Calculated properties

Formula	System	Method	Remark	Result
gas-phase ligand-exchange reaction SiH3N(CH3)2 + SiCl(CH3)3 → SiH2ClN(CH3)2 + SiH(CH3)3	-	transition-state theory with Eckart tunneling on ωB97M-V//ωB97X-D3(BJ)	not checked against measurements	log10 of the bimolecular rate constant in cm³/(molecule·s) at 100 °C (high-pressure limit) -37.9; log10 of the bimolecular rate constant in cm³/(molecule·s) at 200 °C (high-pressure limit) -33.2; log10 of the bimolecular rate constant in cm³/(molecule·s) at 300 °C (high-pressure limit) -30.1; log10 of the bimolecular rate constant in cm³/(molecule·s) at 400 °C (high-pressure limit) -27.9
the gas-phase oxidative addition PtCl2(CO)2 + HF → PtHCl2F(CO)2	-	transition-state theory with Eckart tunneling on ωB97M-V//ωB97X-D3(BJ)	this method missed its lab check on rates; a far lower saddle may exist; may be far slower at low pressure	log10 of the bimolecular rate constant in cm³/(molecule·s) at 100 °C (high-pressure limit) -54.7; log10 of the bimolecular rate constant in cm³/(molecule·s) at 200 °C (high-pressure limit) -45.9; log10 of the bimolecular rate constant in cm³/(molecule·s) at 300 °C (high-pressure limit) -40.1; log10 of the bimolecular rate constant in cm³/(molecule·s) at 400 °C (high-pressure limit) -36.0
the gas-phase abstraction Cu(P(CH3)3)(acac) + CH3 → Cu(CH3C(O)CHC(CH2)O)(P(CH3)3) + CH4	acac: acetylacetonate	transition-state theory with Eckart tunneling on r2SCAN-D4//ωB97X-D3(BJ)	not checked against measurements	log10 of the bimolecular rate constant in cm³/(molecule·s) at 100 °C (high-pressure limit) -15.8; log10 of the bimolecular rate constant in cm³/(molecule·s) at 200 °C (high-pressure limit) -15.3; log10 of the bimolecular rate constant in cm³/(molecule·s) at 300 °C (high-pressure limit) -14.9; log10 of the bimolecular rate constant in cm³/(molecule·s) at 400 °C (high-pressure limit) -14.6
the gas-phase protolysis Rh(Me-amd)(CO)2 + PH3 → Rh(PH2)(CO)2 + HMe-amd	HMe-amd: N,N'-dimethylacetamidine, Me-amd: N,N'-dimethylacetamidinate	transition-state theory with Eckart tunneling on PBE0-D3(BJ)//ωB97X-D3(BJ)	the same calculation in ωB97M-V missed its lab check on rates	log10 of the bimolecular rate constant in cm³/(molecule·s) at 100 °C (high-pressure limit) -18.1; log10 of the bimolecular rate constant in cm³/(molecule·s) at 200 °C (high-pressure limit) -16.5; log10 of the bimolecular rate constant in cm³/(molecule·s) at 300 °C (high-pressure limit) -16.0; log10 of the bimolecular rate constant in cm³/(molecule·s) at 400 °C (high-pressure limit) -15.6
Ti(OH)3Cl + H2O → Ti(OH)4 + HCl (gas-phase protonolysis)	-	transition-state theory with Eckart tunneling on r2SCAN-D4//ωB97X-D3(BJ)	the same calculation in ωB97M-V missed its lab check on rates	log10 of the bimolecular rate constant in cm³/(molecule·s) at 100 °C (high-pressure limit) -15.3; log10 of the bimolecular rate constant in cm³/(molecule·s) at 200 °C (high-pressure limit) -15.0; log10 of the bimolecular rate constant in cm³/(molecule·s) at 300 °C (high-pressure limit) -14.7; log10 of the bimolecular rate constant in cm³/(molecule·s) at 400 °C (high-pressure limit) -14.5
gas-phase reaction CoCp(CO)2 + SiH(OSiH3)3 → CoH(CO)2 + Si(OSiH3)3(cyclo[CHCHCHCHCH])	second reactant: a molecular model of a hydride; surface modeled: silica	transition-state theory with Eckart tunneling on r2SCAN-D4//ωB97X-D3(BJ)	not checked against measurements; needs a change of spin, so may be far slower; another path, which needs no crossing of spins, may set the rate	common logarithm of the limiting high-pressure second-order rate constant in cm³/(molecule·s) at 100 °C via the triplet pathway -39.9; common logarithm of the limiting high-pressure second-order rate constant in cm³/(molecule·s) at 200 °C via the triplet pathway -34.6; common logarithm of the limiting high-pressure second-order rate constant in cm³/(molecule·s) at 300 °C via the triplet pathway -31.2; common logarithm of the limiting high-pressure second-order rate constant in cm³/(molecule·s) at 400 °C via the triplet pathway -28.8
gas-phase ligand-exchange reaction RhCl(CO)2 + GeH4 → RhH(CO)2 + GeH3Cl	-	transition-state theory with Eckart tunneling on ωB97M-V//ωB97X-D3(BJ)	not checked against measurements; overstated, as the saddle lies below the reactants	log10 of the bimolecular rate constant in cm³/(molecule·s) at 100 °C (high-pressure limit) -10.5; log10 of the bimolecular rate constant in cm³/(molecule·s) at 200 °C (high-pressure limit) -10.6; log10 of the bimolecular rate constant in cm³/(molecule·s) at 300 °C (high-pressure limit) -10.9; log10 of the bimolecular rate constant in cm³/(molecule·s) at 400 °C (high-pressure limit) -11.2
the gas-phase ligand exchange MoH2(EtCp)2 + Zn(C2H5)2 → MoH(C2H5)(EtCp)2 + ZnH(C2H5)	-	transition-state theory with Eckart tunneling on PW6B95-D3(BJ)//ωB97X-D3(BJ)	not checked against measurements	log10 of the bimolecular rate constant in cm³/(molecule·s) at 100 °C (high-pressure limit) -41.2; log10 of the bimolecular rate constant in cm³/(molecule·s) at 200 °C (high-pressure limit) -36.0; log10 of the bimolecular rate constant in cm³/(molecule·s) at 300 °C (high-pressure limit) -32.5; log10 of the bimolecular rate constant in cm³/(molecule·s) at 400 °C (high-pressure limit) -30.1
gas-phase protolysis Pt(CH3)(cod)Cl + HCl → Pt(cod)Cl2 + CH4	cod: 1,5-cyclooctadiene	transition-state theory with Eckart tunneling on r2SCAN-D4//ωB97X-D3(BJ)	the same calculation in ωB97M-V missed its lab check on rates	log10 of the bimolecular rate constant in cm³/(molecule·s) at 100 °C (high-pressure limit) -23.1; log10 of the bimolecular rate constant in cm³/(molecule·s) at 200 °C (high-pressure limit) -21.2; log10 of the bimolecular rate constant in cm³/(molecule·s) at 300 °C (high-pressure limit) -19.9; log10 of the bimolecular rate constant in cm³/(molecule·s) at 400 °C (high-pressure limit) -19.0
the gas-phase insertion MoH2(EtCp)2 + SiF2 → MoH(SiHF2)(EtCp)2	-	transition-state theory with Eckart tunneling on r2SCAN-D4//ωB97X-D3(BJ)	the same calculation in ωB97M-V missed its lab check on rates; part of the path wasn't followed, so the barrier may be higher; may be far slower at low pressure	log10 of the bimolecular rate constant in cm³/(molecule·s) at 100 °C (high-pressure limit) -15.4; log10 of the bimolecular rate constant in cm³/(molecule·s) at 200 °C (high-pressure limit) -15.3; log10 of the bimolecular rate constant in cm³/(molecule·s) at 300 °C (high-pressure limit) -15.2; log10 of the bimolecular rate constant in cm³/(molecule·s) at 400 °C (high-pressure limit) -15.1
gas-phase ligand-exchange reaction Ti(CH3)Cl3 + SiH2Cl2 → TiHCl3 + SiHCl2CH3	-	transition-state theory with Eckart tunneling on CCSD(T)//ωB97X-D3(BJ)	not checked against measurements; its basis overbinds saddles with such heavy atoms, so the barrier is probably too low	log10 of the bimolecular rate constant in cm³/(molecule·s) at 100 °C (high-pressure limit) -31.1; log10 of the bimolecular rate constant in cm³/(molecule·s) at 200 °C (high-pressure limit) -27.9; log10 of the bimolecular rate constant in cm³/(molecule·s) at 300 °C (high-pressure limit) -25.8; log10 of the bimolecular rate constant in cm³/(molecule·s) at 400 °C (high-pressure limit) -24.3
gas-phase abstraction Nb((CH3)3CN)(N(CH3)2)3 + OH → Nb(CH3C(CH2)(CH3)N)(N(CH3)2)3 + H2O	-	transition-state theory with Eckart tunneling on ωB97M-V//ωB97X-D3(BJ)	not checked against measurements; overstated, as the saddle lies below the reactants; the pair may be trapped as a complex	log10 of the bimolecular rate constant in cm³/(molecule·s) at 100 °C (high-pressure limit) -12.4; log10 of the bimolecular rate constant in cm³/(molecule·s) at 200 °C (high-pressure limit) -12.5; log10 of the bimolecular rate constant in cm³/(molecule·s) at 300 °C (high-pressure limit) -12.6; log10 of the bimolecular rate constant in cm³/(molecule·s) at 400 °C (high-pressure limit) -12.6
RuCl4 + HI → RuHCl4I (gas phase, oxidative addition)	-	transition-state theory with Eckart tunneling on PBE0-D3(BJ)//ωB97X-D3(BJ)	the same calculation in ωB97M-V missed its lab check on rates; a ground state's spin is unsure; spin-contaminated; needs a change of spin, so may be far slower; a far lower saddle may exist; may be far slower at low pressure; a path in another spin may be far faster	common logarithm of the limiting high-pressure second-order rate constant in cm³/(molecule·s) at 100 °C via the triplet pathway -27.9; common logarithm of the limiting high-pressure second-order rate constant in cm³/(molecule·s) at 200 °C via the triplet pathway -24.6; common logarithm of the limiting high-pressure second-order rate constant in cm³/(molecule·s) at 300 °C via the triplet pathway -22.4; common logarithm of the limiting high-pressure second-order rate constant in cm³/(molecule·s) at 400 °C via the triplet pathway -20.8
gas-phase ligand-exchange reaction SiCl3CH2CH3 + Zn(C2H5)2 → SiCl2(CH2CH3)2 + Zn(C2H5)Cl	-	transition-state theory with Eckart tunneling on PBE0-D3(BJ)//ωB97X-D3(BJ)	not checked against measurements	log10 of the bimolecular rate constant in cm³/(molecule·s) at 100 °C (high-pressure limit) -29.0; log10 of the bimolecular rate constant in cm³/(molecule·s) at 200 °C (high-pressure limit) -26.4; log10 of the bimolecular rate constant in cm³/(molecule·s) at 300 °C (high-pressure limit) -24.6; log10 of the bimolecular rate constant in cm³/(molecule·s) at 400 °C (high-pressure limit) -23.4
the gas-phase protolysis Co(EtCp)2 + N2H4 → Co(NH2NH)(EtCp) + EtCpH	EtCpH: 1-ethylcyclopentadiene	transition-state theory with Eckart tunneling on ωB97M-V//ωB97X-D3(BJ)	this method missed its lab check on rates	log10 of the bimolecular rate constant in cm³/(molecule·s) at 100 °C (high-pressure limit) -32.2; log10 of the bimolecular rate constant in cm³/(molecule·s) at 200 °C (high-pressure limit) -28.5; log10 of the bimolecular rate constant in cm³/(molecule·s) at 300 °C (high-pressure limit) -26.1; log10 of the bimolecular rate constant in cm³/(molecule·s) at 400 °C (high-pressure limit) -24.4
WO(OH)Cl3 + H2O → WO(OH)2Cl2 + HCl (gas-phase protonolysis)	-	transition-state theory with Eckart tunneling on r2SCAN-D4//ωB97X-D3(BJ)	the same calculation in ωB97M-V missed its lab check on rates	log10 of the bimolecular rate constant in cm³/(molecule·s) at 100 °C (high-pressure limit) -12.8; log10 of the bimolecular rate constant in cm³/(molecule·s) at 200 °C (high-pressure limit) -13.0; log10 of the bimolecular rate constant in cm³/(molecule·s) at 300 °C (high-pressure limit) -13.2; log10 of the bimolecular rate constant in cm³/(molecule·s) at 400 °C (high-pressure limit) -13.2
Ta(CH3)Cl4 + HCl → TaCl5 + CH4 (gas-phase protonolysis)	-	transition-state theory with Eckart tunneling on PW6B95-D3(BJ)//ωB97X-D3(BJ)	the same calculation in ωB97M-V missed its lab check on rates	log10 of the bimolecular rate constant in cm³/(molecule·s) at 100 °C (high-pressure limit) -17.9; log10 of the bimolecular rate constant in cm³/(molecule·s) at 200 °C (high-pressure limit) -17.0; log10 of the bimolecular rate constant in cm³/(molecule·s) at 300 °C (high-pressure limit) -16.3; log10 of the bimolecular rate constant in cm³/(molecule·s) at 400 °C (high-pressure limit) -15.9
reaction SiH3N(CH3)2 + H2O2 → SiH2(N(CH3)2)(OOH) + H2 in the gas phase	-	transition-state theory with Eckart tunneling on ωB97M-V//ωB97X-D3(BJ)	this method missed its lab check on rates	log10 of the bimolecular rate constant in cm³/(molecule·s) at 100 °C (high-pressure limit) -32.2; log10 of the bimolecular rate constant in cm³/(molecule·s) at 200 °C (high-pressure limit) -28.6; log10 of the bimolecular rate constant in cm³/(molecule·s) at 300 °C (high-pressure limit) -26.1; log10 of the bimolecular rate constant in cm³/(molecule·s) at 400 °C (high-pressure limit) -24.3
gas-phase ligand-exchange reaction ZnCl2 + SiH2I2 → ZnClI + SiH2ClI	-	transition-state theory with Eckart tunneling on PW6B95-D3(BJ)//ωB97X-D3(BJ)	not checked against measurements	log10 of the bimolecular rate constant in cm³/(molecule·s) at 100 °C (high-pressure limit) -18.4; log10 of the bimolecular rate constant in cm³/(molecule·s) at 200 °C (high-pressure limit) -17.5; log10 of the bimolecular rate constant in cm³/(molecule·s) at 300 °C (high-pressure limit) -16.8; log10 of the bimolecular rate constant in cm³/(molecule·s) at 400 °C (high-pressure limit) -16.3
gas-phase conversion of MoO2Br2 to MoO2(SiCl3)Br via silylation by Si2Cl6 with release of SiBrCl3	-	transition-state theory with Eckart tunneling on ωB97M-V//ωB97X-D3(BJ)	not checked against measurements	log10 of the bimolecular rate constant in cm³/(molecule·s) at 100 °C (high-pressure limit) -48.8; log10 of the bimolecular rate constant in cm³/(molecule·s) at 200 °C (high-pressure limit) -41.9; log10 of the bimolecular rate constant in cm³/(molecule·s) at 300 °C (high-pressure limit) -37.4; log10 of the bimolecular rate constant in cm³/(molecule·s) at 400 °C (high-pressure limit) -34.1
Ta(NH2)Br4 + NH3 → Ta(NH2)2Br3 + HBr (gas-phase protonolysis)	-	transition-state theory with Eckart tunneling on r2SCAN-D4//ωB97X-D3(BJ)	the same calculation in ωB97M-V missed its lab check on rates	log10 of the bimolecular rate constant in cm³/(molecule·s) at 100 °C (high-pressure limit) -17.0; log10 of the bimolecular rate constant in cm³/(molecule·s) at 200 °C (high-pressure limit) -16.3; log10 of the bimolecular rate constant in cm³/(molecule·s) at 300 °C (high-pressure limit) -15.8; log10 of the bimolecular rate constant in cm³/(molecule·s) at 400 °C (high-pressure limit) -15.5
the gas-phase oxidative addition Rh(CH2CHCH2)(CO) + N2H4 → Rh(CH2CHCH2)(NH2)2(CO)	-	transition-state theory with Eckart tunneling on PW6B95-D3(BJ)//ωB97X-D3(BJ)	the same calculation in ωB97M-V missed its lab check on rates; spin-contaminated; may be far slower at low pressure	log10 of the bimolecular rate constant in cm³/(molecule·s) at 100 °C (high-pressure limit) -24.5; log10 of the bimolecular rate constant in cm³/(molecule·s) at 200 °C (high-pressure limit) -22.4; log10 of the bimolecular rate constant in cm³/(molecule·s) at 300 °C (high-pressure limit) -21.0; log10 of the bimolecular rate constant in cm³/(molecule·s) at 400 °C (high-pressure limit) -19.9
WOCl4 + HBr → WOBrCl3 + HCl (gas-phase protonolysis)	-	transition-state theory with Eckart tunneling on PW6B95-D3(BJ)//ωB97X-D3(BJ)	the same calculation in ωB97M-V missed its lab check on rates	log10 of the bimolecular rate constant in cm³/(molecule·s) at 100 °C (high-pressure limit) -19.1; log10 of the bimolecular rate constant in cm³/(molecule·s) at 200 °C (high-pressure limit) -17.8; log10 of the bimolecular rate constant in cm³/(molecule·s) at 300 °C (high-pressure limit) -17.0; log10 of the bimolecular rate constant in cm³/(molecule·s) at 400 °C (high-pressure limit) -16.4
gas-phase protolysis Ir(EtCp)(CO)2 + N2H4 → Ir(NH2NH)(CO)2 + EtCpH	EtCpH: 1-ethylcyclopentadiene	transition-state theory with Eckart tunneling on PBE0-D3(BJ)//ωB97X-D3(BJ)	the same calculation in ωB97M-V missed its lab check on rates	log10 of the bimolecular rate constant in cm³/(molecule·s) at 100 °C (high-pressure limit) -28.7; log10 of the bimolecular rate constant in cm³/(molecule·s) at 200 °C (high-pressure limit) -25.8; log10 of the bimolecular rate constant in cm³/(molecule·s) at 300 °C (high-pressure limit) -23.8; log10 of the bimolecular rate constant in cm³/(molecule·s) at 400 °C (high-pressure limit) -22.4